With Boltzmann equation in r²SCAN, we obtain for CsAgIn$_{2}$Te$_{4}$ (space group C2/c, #15) a relative coherence contribution to the lattice thermal conductivity at 300 K (r2SCAN) of 41 %, an anisotropy factor κ$_{lat}$(max)/κ$_{lat}$(min) at T = 300 K from the BTE with the r2SCAN meta-GGA of 1.87, a κ$_{lat}$ along the lowest-conductivity axis (T = 300 K, BTE, r²SCAN) of 0.22 W/m·K, a mean phonon Γ/ω (r2SCAN, 300 K) of 4.1 % and a mean κ$_{lat}$ at T = 300 K obtained by solving the phonon Boltzmann equation with r2SCAN force constants of 0.33 W/m·K.